Computed values

Hf2ZrAgN (P4/mmm); r²SCAN; atomic volume 17.3 A^3/atom